Computed values

Within DFT (r2SCAN), VMo₅Si₂ [P4̄m2] is found to have an unscreened intraband plasma energy of 5.10 eV, a minimum unscreened ħω_p over polarizations of 4.97 eV, a lowest plasmon frequency of 21.96 eV, a solar energy absorption of an opaque layer of 38 %, a luminous transmittance of a 10 nm thick film of 12 % and an energy width ΔE of the hyperbolic window of 0.00 eV. Ti4CoAg [P4/mmm] was studied in DFT (r2SCAN), where its m(Co) equals 1.20 μB.